1. Mn(NH3)2I2 (C2/m): r²SCAN+U+rVV10 mean Bader atomic volume of manganese 12.7 Å^3, mean Bader atomic volume of nitrogen 16.3 Å^3, mean Bader atomic volume of hydrogen 4.1 Å^3, mean Bader atomic volume of iodine 48.1 Å^3
2. Na2Sm2Ti3O10 (sodium samarium titanium oxide) (I4/mmm): DFT-r2SCAN mean Bader atomic volume of sodium 9.2 Å^3, mean Bader atomic volume of samarium 15.1 Å^3, mean Bader atomic volume of titanium 6.6 Å^3, mean Bader atomic volume of oxygen 13.7 Å^3
3. Ca-La-Pt compound Ca2La2Pt3 (R-3m): DFT-r2SCAN mean Bader atomic volume of calcium 13.9 Å^3, mean Bader atomic volume of lanthanum 24.4 Å^3, mean Bader atomic volume of platinum 34.8 Å^3
4. hydrazine borane (BN2H7): r²SCAN+rVV10 mean Bader atomic volume of boron 3.1 Å^3, mean Bader atomic volume of nitrogen 12.5 Å^3, mean Bader atomic volume of hydrogen 6.4 Å^3